DFT results

the intermediate in the aqueous cleavage of the Zn-Te bond of Zn(OH)(H2O)2-TeH (a cluster model of ZnTe) by HBr, 3 further explicit waters, etchant at 1 mol/L, its parts already together, a path on which the metal first binds the new group; at this point: with the bond whole and a new group other than water on the metal by B3LYP-D4/C-PCM → Zn–Te(leaving group) distance 2.601 Å, new Zn–Br bond length 2.442 Å, angle between the newly formed bond and the leaving-group bond 126 degrees